DFT results

When the reaction H2O(g) → OH* + H* (dissociative adsorption) at the two atoms of one dimer (bare Ge and bare Ge) on otherwise Cl-passivated Ge(001)-2×1 surface (2.56 nm² cell) is calculated with r2SCAN+rVV10, the transition-state interatomic distance of the O–Ge bond made in the reaction is 1.91 Å, the transition-state interatomic distance of the H–Ge bond made in the reaction is 1.76 Å, the d(O–H) at the TS (bond cleaved) is 1.40 Å and the νi(TS), lower bound is 1247 cm^-1.